Relaxed structures from a DFT study of these cases, among others:
- the reaction N(surface) + 3 HF(g) → 3 F(surface) + NH3(g) on initially bare β-Si3N4(10-10), after replacing 0.8 N per nm² by 3 F each
- the reaction N(surface) + 3/2 F2(g) → 3 F(surface) + 1/2 N2(g) on initially bare β-Si3N4(10-10), after replacing 0.8 N per nm² by 3 F each
- the reaction N(surface) + 3 HF(g) → 3 F(surface) + NH3(g) on initially bare β-Si3N4(10-10), after replacing 1.5 N per nm² by 3 F each
- the reaction N(surface) + 3/2 F2(g) → 3 F(surface) + 1/2 N2(g) on initially bare β-Si3N4(10-10), after replacing 1.5 N per nm² by 3 F each
- the removal of one surface atom as SiF4(g) on initially bare β-Si3N4(10-10), after replacing 1.5 N per nm² by 3 F each
- the reaction N(surface) + 3 HF(g) → 3 F(surface) + NH3(g) on initially bare β-Si3N4(10-10), after replacing 2.3 N per nm² by 3 F each
- the reaction N(surface) + 3/2 F2(g) → 3 F(surface) + 1/2 N2(g) on initially bare β-Si3N4(10-10), after replacing 2.3 N per nm² by 3 F each
- the removal of one surface atom as SiF4(g) on initially bare β-Si3N4(10-10), after replacing 2.3 N per nm² by 3 F each

They can include metastable forms and reference structures, such as a clean host or a free molecule. Learned potentials proposed many of the starting structures, and made any amorphous part.

The surface at one coverage (F3H12N47Si36), relaxed in r2SCAN+rVV10 with the first 48 atoms held:
98
Lattice="11.5584 0 0 -1.5723 11.451 0 0 0 26" pbc="T T F"
H 10.957 0.417 2
H 8.768 2.325 2
H 6.58 4.234 2
H 4.391 6.142 2
H 2.203 8.051 2
H 0.014 9.96 2
H 4.838 0.961 3.159
H 2.649 2.869 3.159
H 0.461 4.778 3.159
H 9.831 6.686 3.159
H 7.642 8.595 3.159
H 5.454 10.504 3.159
Si 10.872 0.317 3.477
Si 8.683 2.225 3.477
Si 6.495 4.134 3.477
Si 4.306 6.042 3.477
Si 2.118 7.951 3.477
Si -0.071 9.859 3.477
N 5.232 0.477 3.955
N 9.247 0.663 3.975
N 3.044 2.386 3.955
N 7.058 2.571 3.975
N 0.855 4.294 3.955
N 4.87 4.48 3.975
N 10.225 6.203 3.955
N 2.681 6.388 3.975
N 8.037 8.111 3.955
N 0.493 8.297 3.975
N 5.848 10.02 3.955
N 9.863 10.205 3.975
N 0.355 1.511 4.179
N 9.725 3.42 4.179
N 7.536 5.328 4.179
N 5.348 7.237 4.179
N 3.159 9.145 4.179
N 0.971 11.054 4.179
Si 1.998 1.187 4.629
Si -0.191 3.095 4.629
Si 9.18 5.003 4.629
Si 6.991 6.912 4.629
Si 4.803 8.82 4.629
Si 2.614 10.729 4.629
Si 6.138 1.516 4.997
Si 3.95 3.425 4.997
Si 1.761 5.333 4.997
Si -0.427 7.242 4.997
Si 8.943 9.15 4.997
Si 6.754 11.059 4.997
N 7.263 0.597 5.922
N 5.055 2.505 5.925
N 2.907 4.439 5.945
N 0.69 6.333 5.941
N 10.055 8.218 5.931
N 7.882 10.158 5.952
N 0.001 3.214 6.345
N 7.139 7.088 6.345
N 2.636 10.74 6.322
N 2.131 1.229 6.376
N 4.882 8.964 6.399
N 9.133 4.95 6.457
Si 3.313 0.369 7.31
Si 1.13 2.316 7.343
Si 6.084 8.073 7.345
Si 3.817 10.007 7.31
Si 10.57 4.208 7.37
Si 8.361 6.366 7.366
Si 7.323 0.796 7.643
Si 5.227 2.607 7.651
Si 2.971 4.384 7.718
Si 0.696 6.359 7.714
Si 10.041 8.154 7.68
Si 7.836 10.167 7.724
N 6.94 2.479 7.912
Si 8.057 3.743 7.851
N 2.398 6.044 8.136
N 5.867 0.002 8.234
N 8.896 0.34 8.171
N 4.668 1.037 8.243
N 0.046 1.152 8.204
N 9.548 3.082 8.234
N 4.68 4.157 8.154
N 5.085 6.9 8.227
Si 3.476 7.284 8.228
N 0.162 7.978 8.159
N 9.549 9.807 8.153
Si -0.92 11.063 8.217
N 2.887 8.853 8.306
N 0.722 10.75 8.314
N 2.128 3.13 8.354
N 7.39 5.228 8.353
N -0.36 5.313 8.373
N 6.888 9.018 8.404
Si 9.993 1.525 8.756
Si 5.711 5.381 8.786
Si 1.226 9.152 8.789
F 10.024 1.453 10.333
F 5.609 5.373 10.361
F 1.205 9.101 10.367

The surface at one coverage (F6H12N46Si36), relaxed in r2SCAN+rVV10 with the first 48 atoms held:
100
Lattice="11.5584 0 0 -1.5723 11.451 0 0 0 26" pbc="T T F"
H 10.957 0.417 2
H 8.768 2.325 2
H 6.58 4.234 2
H 4.391 6.142 2
H 2.203 8.051 2
H 0.014 9.96 2
H 4.838 0.961 3.159
H 2.649 2.869 3.159
H 0.461 4.778 3.159
H 9.831 6.686 3.159
H 7.642 8.595 3.159
H 5.454 10.504 3.159
Si 10.872 0.317 3.477
Si 8.683 2.225 3.477
Si 6.495 4.134 3.477
Si 4.306 6.042 3.477
Si 2.118 7.951 3.477
Si -0.071 9.859 3.477
N 5.232 0.477 3.955
N 9.247 0.663 3.975
N 3.044 2.386 3.955
N 7.058 2.571 3.975
N 0.855 4.294 3.955
N 4.87 4.48 3.975
N 10.225 6.203 3.955
N 2.681 6.388 3.975
N 8.037 8.111 3.955
N 0.493 8.297 3.975
N 5.848 10.02 3.955
N 9.863 10.205 3.975
N 0.355 1.511 4.179
N 9.725 3.42 4.179
N 7.536 5.328 4.179
N 5.348 7.237 4.179
N 3.159 9.145 4.179
N 0.971 11.054 4.179
Si 1.998 1.187 4.629
Si -0.191 3.095 4.629
Si 9.18 5.003 4.629
Si 6.991 6.912 4.629
Si 4.803 8.82 4.629
Si 2.614 10.729 4.629
Si 6.138 1.516 4.997
Si 3.95 3.425 4.997
Si 1.761 5.333 4.997
Si -0.427 7.242 4.997
Si 8.943 9.15 4.997
Si 6.754 11.059 4.997
N 7.272 0.608 5.942
N 5.075 2.523 5.942
N 0.707 6.333 5.942
N 10.068 8.249 5.942
N 2.867 4.401 5.95
N 7.86 10.127 5.95
N 2.089 1.278 6.355
N -0.084 3.174 6.355
N 9.255 5.064 6.375
N 7.082 7.004 6.355
N 4.909 8.9 6.355
N 2.69 10.79 6.375
Si 0.962 2.182 7.23
Si 5.955 7.907 7.23
Si 3.288 0.444 7.359
Si 10.48 4.251 7.358
Si 8.281 6.169 7.359
Si 3.914 9.977 7.358
Si 3.054 4.607 7.626
Si 8.047 10.333 7.626
Si 7.293 0.587 7.719
Si 5.063 2.533 7.719
Si 0.728 6.313 7.719
Si 10.056 8.259 7.719
N 6.77 2.237 8.124
N 0.204 7.963 8.124
N 9.006 0.359 8.161
F 1.957 3.333 8.168
Si 7.856 3.47 8.184
N 4.602 4.197 8.16
N 2.441 6.084 8.161
F 6.951 9.058 8.168
Si 1.29 9.196 8.184
N 9.595 9.922 8.16
N 9.467 3.09 8.258
N 7.26 5.014 8.257
N 2.902 8.815 8.258
N 0.695 10.74 8.257
N 0.136 1.243 8.397
N 4.014 1.48 8.373
N -0.157 5.118 8.372
N 5.129 6.969 8.397
N 9.008 7.205 8.373
N 4.836 10.844 8.372
Si 10.029 1.57 8.822
Si 5.677 5.364 8.821
Si 3.464 7.296 8.822
Si -0.889 11.089 8.821
F 9.925 1.525 10.392
F 5.651 5.247 10.391
F 3.36 7.25 10.392
F -0.914 10.972 10.391

The surface at one coverage (F9H12N45Si36), relaxed in r2SCAN+rVV10 with the first 48 atoms held:
102
Lattice="11.5584 0 0 -1.5723 11.451 0 0 0 26" pbc="T T F"
H 10.957 0.417 2
H 8.768 2.325 2
H 6.58 4.234 2
H 4.391 6.142 2
H 2.203 8.051 2
H 0.014 9.96 2
H 4.838 0.961 3.159
H 2.649 2.869 3.159
H 0.461 4.778 3.159
H 9.831 6.686 3.159
H 7.642 8.595 3.159
H 5.454 10.504 3.159
Si 10.872 0.317 3.477
Si 8.683 2.225 3.477
Si 6.495 4.134 3.477
Si 4.306 6.042 3.477
Si 2.118 7.951 3.477
Si -0.071 9.859 3.477
N 5.232 0.477 3.955
N 9.247 0.663 3.975
N 3.044 2.386 3.955
N 7.058 2.571 3.975
N 0.855 4.294 3.955
N 4.87 4.48 3.975
N 10.225 6.203 3.955
N 2.681 6.388 3.975
N 8.037 8.111 3.955
N 0.493 8.297 3.975
N 5.848 10.02 3.955
N 9.863 10.205 3.975
N 0.355 1.511 4.179
N 9.725 3.42 4.179
N 7.536 5.328 4.179
N 5.348 7.237 4.179
N 3.159 9.145 4.179
N 0.971 11.054 4.179
Si 1.998 1.187 4.629
Si -0.191 3.095 4.629
Si 9.18 5.003 4.629
Si 6.991 6.912 4.629
Si 4.803 8.82 4.629
Si 2.614 10.729 4.629
Si 6.138 1.516 4.997
Si 3.95 3.425 4.997
Si 1.761 5.333 4.997
Si -0.427 7.242 4.997
Si 8.943 9.15 4.997
Si 6.754 11.059 4.997
N 7.244 0.585 5.948
N 5.079 2.52 5.94
N 2.867 4.402 5.948
N 0.702 6.337 5.94
N 10.049 8.219 5.948
N 7.883 10.154 5.94
N 2.09 1.262 6.363
N -0.101 3.174 6.363
N 9.272 5.079 6.363
N 7.081 6.991 6.363
N 4.895 8.896 6.363
N 2.704 10.808 6.363
Si 0.945 2.164 7.221
Si 8.127 5.981 7.221
Si 3.75 9.798 7.221
Si 3.246 0.385 7.397
Si 10.428 4.202 7.397
Si 6.051 8.019 7.397
Si 7.436 0.795 7.625
Si 3.059 4.612 7.625
Si 10.24 8.429 7.625
Si 5.085 2.516 7.724
Si 0.708 6.333 7.724
Si 7.89 10.15 7.724
N 8.977 0.345 8.161
N 6.784 2.261 8.161
F 1.95 3.325 8.158
N 4.6 4.162 8.161
N 2.407 6.078 8.161
F 9.131 7.142 8.158
N 0.223 7.979 8.161
N 9.588 9.895 8.161
F 4.754 10.959 8.158
N 9.443 3.08 8.319
N 5.066 6.897 8.319
N 0.689 10.714 8.319
N 0.117 1.222 8.369
N 4.105 1.377 8.356
N 7.299 5.04 8.369
N -0.272 5.194 8.356
N 2.922 8.857 8.369
N 6.91 9.011 8.356
Si 10.025 1.554 8.828
Si 7.852 3.452 8.829
Si 5.648 5.371 8.828
Si 3.475 7.269 8.829
Si 1.271 9.188 8.828
Si -0.902 11.086 8.829
F 9.953 1.424 10.394
F 7.741 3.357 10.395
F 5.576 5.241 10.394
F 3.364 7.174 10.395
F 1.199 9.058 10.394
F -1.013 10.992 10.395

The surface at one coverage (F12H12N44Si36), relaxed in r2SCAN+rVV10 with the first 48 atoms held:
104
Lattice="11.5584 0 0 -1.5723 11.451 0 0 0 26" pbc="T T F"
H 10.957 0.417 2
H 8.768 2.325 2
H 6.58 4.234 2
H 4.391 6.142 2
H 2.203 8.051 2
H 0.014 9.96 2
H 4.838 0.961 3.159
H 2.649 2.869 3.159
H 0.461 4.778 3.159
H 9.831 6.686 3.159
H 7.642 8.595 3.159
H 5.454 10.504 3.159
Si 10.872 0.317 3.477
Si 8.683 2.225 3.477
Si 6.495 4.134 3.477
Si 4.306 6.042 3.477
Si 2.118 7.951 3.477
Si -0.071 9.859 3.477
N 5.232 0.477 3.955
N 9.247 0.663 3.975
N 3.044 2.386 3.955
N 7.058 2.571 3.975
N 0.855 4.294 3.955
N 4.87 4.48 3.975
N 10.225 6.203 3.955
N 2.681 6.388 3.975
N 8.037 8.111 3.955
N 0.493 8.297 3.975
N 5.848 10.02 3.955
N 9.863 10.205 3.975
N 0.355 1.511 4.179
N 9.725 3.42 4.179
N 7.536 5.328 4.179
N 5.348 7.237 4.179
N 3.159 9.145 4.179
N 0.971 11.054 4.179
Si 1.998 1.187 4.629
Si -0.191 3.095 4.629
Si 9.18 5.003 4.629
Si 6.991 6.912 4.629
Si 4.803 8.82 4.629
Si 2.614 10.729 4.629
Si 6.138 1.516 4.997
Si 3.95 3.425 4.997
Si 1.761 5.333 4.997
Si -0.427 7.242 4.997
Si 8.943 9.15 4.997
Si 6.754 11.059 4.997
N 7.275 0.621 5.947
N 0.702 6.337 5.927
N 4.987 2.422 5.958
N 2.88 4.402 5.957
N 10.046 8.232 5.957
N 7.8 10.054 5.957
F 11.095 0.448 6.29
F 6.615 4.354 6.289
N 2.027 1.226 6.385
N -0.194 3.093 6.377
N 9.198 4.979 6.376
N 7.05 6.929 6.384
N 4.894 8.874 6.379
N 2.677 10.808 6.379
Si 0.437 1.634 6.952
Si 7.666 5.409 6.951
Si 3.116 0.263 7.267
Si 5.944 7.877 7.267
Si 10.403 4.181 7.446
Si 3.859 9.928 7.402
Si 5.268 2.724 7.614
Si 8.068 10.365 7.613
Si 7.281 0.619 7.736
Si 2.988 4.561 7.675
Si 0.721 6.351 7.711
Si 10.196 8.354 7.676
N 2.432 6.097 8.139
N 0.236 8.011 8.138
N 8.974 0.341 8.21
F 4.061 1.461 8.174
N 6.773 2.256 8.211
N 4.607 4.183 8.203
F 6.994 8.984 8.172
N 9.602 9.905 8.205
F 2.128 3.385 8.322
N -0.261 5.212 8.324
F 9.158 7.334 8.324
N 2.889 8.824 8.344
N 5.128 6.949 8.444
N 0.727 10.786 8.445
N 4.724 10.925 8.351
N 9.438 3.081 8.476
N 0.1 1.219 8.586
N 7.291 5.026 8.586
Si 3.445 7.289 8.837
Si 1.291 9.166 8.837
Si 9.989 1.542 8.983
Si 7.836 3.417 8.982
Si 5.645 5.37 8.977
Si -0.909 11.085 8.978
F 3.357 7.159 10.406
F 1.181 9.053 10.405
F 9.84 1.348 10.535
F 7.67 3.236 10.535
F 5.445 5.245 10.526
F -0.999 10.865 10.526

The surface at one coverage (F18H12N42Si36), relaxed in r2SCAN+rVV10 with the first 48 atoms held:
108
Lattice="11.5584 0 0 -1.5723 11.451 0 0 0 26" pbc="T T F"
H 10.957 0.417 2
H 8.768 2.325 2
H 6.58 4.234 2
H 4.391 6.142 2
H 2.203 8.051 2
H 0.014 9.96 2
H 4.838 0.961 3.159
H 2.649 2.869 3.159
H 0.461 4.778 3.159
H 9.831 6.686 3.159
H 7.642 8.595 3.159
H 5.454 10.504 3.159
Si 10.872 0.317 3.477
Si 8.683 2.225 3.477
Si 6.495 4.134 3.477
Si 4.306 6.042 3.477
Si 2.118 7.951 3.477
Si -0.071 9.859 3.477
N 5.232 0.477 3.955
N 9.247 0.663 3.975
N 3.044 2.386 3.955
N 7.058 2.571 3.975
N 0.855 4.294 3.955
N 4.87 4.48 3.975
N 10.225 6.203 3.955
N 2.681 6.388 3.975
N 8.037 8.111 3.955
N 0.493 8.297 3.975
N 5.848 10.02 3.955
N 9.863 10.205 3.975
N 0.355 1.511 4.179
N 9.725 3.42 4.179
N 7.536 5.328 4.179
N 5.348 7.237 4.179
N 3.159 9.145 4.179
N 0.971 11.054 4.179
Si 1.998 1.187 4.629
Si -0.191 3.095 4.629
Si 9.18 5.003 4.629
Si 6.991 6.912 4.629
Si 4.803 8.82 4.629
Si 2.614 10.729 4.629
Si 6.138 1.516 4.997
Si 3.95 3.425 4.997
Si 1.761 5.333 4.997
Si -0.427 7.242 4.997
Si 8.943 9.15 4.997
Si 6.754 11.059 4.997
N 7.135 0.46 5.948
N 4.942 2.363 5.94
N 2.759 4.277 5.948
N 0.565 6.18 5.94
N 9.94 8.094 5.948
N 7.747 9.997 5.94
N 2.306 1.507 6.349
N 0.117 3.417 6.349
N 9.487 5.324 6.349
N 7.298 7.234 6.349
N 5.111 9.141 6.349
N 2.921 11.051 6.349
Si 3.945 1.185 6.822
Si 1.755 3.091 6.827
Si -0.432 5.002 6.822
Si 8.937 6.908 6.827
Si 6.75 8.819 6.822
Si 4.56 10.725 6.828
F 10.978 0.401 7.741
F 6.6 4.219 7.746
F 2.227 8.033 7.744
N 4.166 1.428 8.512
N 1.953 3.308 8.522
N -0.211 5.245 8.512
N 9.134 7.125 8.522
N 6.971 9.062 8.512
N 4.757 10.942 8.522
F 9.243 2.835 8.944
F 0.49 10.467 8.941
F 4.867 6.651 8.954
Si 6.194 3.754 9.2
Si 1.818 7.571 9.199
Si 9 11.389 9.196
Si 5.567 0.822 9.316
Si 3.375 2.733 9.315
Si 1.19 4.638 9.316
Si 10.557 6.552 9.315
Si 8.372 8.457 9.315
Si 6.181 10.369 9.315
N 8.889 0.223 9.451
N 6.705 2.125 9.454
N 4.51 4.038 9.455
N 2.328 5.941 9.456
N 0.134 7.857 9.451
N 9.51 9.76 9.452
Si 8.372 1.833 9.805
Si 3.993 5.648 9.811
Si -0.382 9.467 9.803
F 11.396 0.883 10.152
F 7.018 4.698 10.158
F 2.641 8.516 10.156
F 5.17 0.364 10.766
F 2.974 2.278 10.766
F 0.793 4.179 10.766
F 10.159 6.098 10.766
F 7.977 8 10.766
F 5.782 9.916 10.766
F 8.671 2.174 11.305
F 4.288 5.985 11.313
F -0.082 9.811 11.303

The surface at one coverage (F24H12N40Si36), relaxed in r2SCAN+rVV10 with the first 48 atoms held:
112
Lattice="11.5584 0 0 -1.5723 11.451 0 0 0 26" pbc="T T F"
H 10.957 0.417 2
H 8.768 2.325 2
H 6.58 4.234 2
H 4.391 6.142 2
H 2.203 8.051 2
H 0.014 9.96 2
H 4.838 0.961 3.159
H 2.649 2.869 3.159
H 0.461 4.778 3.159
H 9.831 6.686 3.159
H 7.642 8.595 3.159
H 5.454 10.504 3.159
Si 10.872 0.317 3.477
Si 8.683 2.225 3.477
Si 6.495 4.134 3.477
Si 4.306 6.042 3.477
Si 2.118 7.951 3.477
Si -0.071 9.859 3.477
N 5.232 0.477 3.955
N 9.247 0.663 3.975
N 3.044 2.386 3.955
N 7.058 2.571 3.975
N 0.855 4.294 3.955
N 4.87 4.48 3.975
N 10.225 6.203 3.955
N 2.681 6.388 3.975
N 8.037 8.111 3.955
N 0.493 8.297 3.975
N 5.848 10.02 3.955
N 9.863 10.205 3.975
N 0.355 1.511 4.179
N 9.725 3.42 4.179
N 7.536 5.328 4.179
N 5.348 7.237 4.179
N 3.159 9.145 4.179
N 0.971 11.054 4.179
Si 1.998 1.187 4.629
Si -0.191 3.095 4.629
Si 9.18 5.003 4.629
Si 6.991 6.912 4.629
Si 4.803 8.82 4.629
Si 2.614 10.729 4.629
Si 6.138 1.516 4.997
Si 3.95 3.425 4.997
Si 1.761 5.333 4.997
Si -0.427 7.242 4.997
Si 8.943 9.15 4.997
Si 6.754 11.059 4.997
N 7.13 0.451 5.944
N 2.76 4.282 5.947
N 0.565 6.176 5.944
N 7.753 10.007 5.947
N 4.946 2.367 5.951
N 9.94 8.093 5.95
N 0.118 3.417 6.338
N 9.483 5.325 6.344
N 5.111 9.143 6.338
N 2.917 11.05 6.343
N 2.307 1.509 6.35
N 7.3 7.235 6.351
Si 3.955 1.19 6.834
Si 1.759 3.1 6.816
Si -0.441 4.999 6.825
Si 8.949 6.916 6.834
Si 6.752 8.826 6.816
Si 4.553 10.724 6.825
F 7.744 2.451 8.208
F 1.185 8.174 8.196
N 4.085 1.334 8.544
N 1.934 3.284 8.515
N -0.267 5.191 8.525
N 9.079 7.061 8.544
N 6.928 9.011 8.515
N 4.726 10.916 8.525
F 10.94 1.634 8.889
F 4.572 4.807 8.865
F 4.383 7.35 8.878
F 9.564 10.542 8.866
Si 1.178 4.611 9.317
Si 6.17 10.337 9.319
Si 2.812 2.11 9.412
N 2.206 5.987 9.448
Si 7.808 7.839 9.412
N 8.768 0.263 9.454
Si 5.283 0.494 9.482
Si 10.28 6.224 9.482
Si 10.466 0.309 9.596
Si 7.915 1.753 9.61
Si 3.904 6.029 9.59
Si 1.356 7.479 9.599
F 1.842 1.01 9.981
F 6.839 6.739 9.984
N 6.382 1.51 10.342
N -0.176 7.242 10.335
F 8.769 2.724 10.503
F 2.215 8.451 10.487
F 9.472 5.412 10.562
F 2.9 11.13 10.557
F 3.439 2.847 10.661
F 8.436 8.577 10.659
F 0.768 4.109 10.756
F 5.758 9.831 10.756
F 10.923 0.324 11.086
F 4.361 6.048 11.08
Si 6.161 2.116 11.935
F 6.055 3.676 11.918
Si -0.391 7.855 11.926
F -0.495 9.415 11.903
F 4.879 1.509 12.586
F 9.887 7.253 12.584
F 7.399 1.721 12.809
F 0.849 7.461 12.798
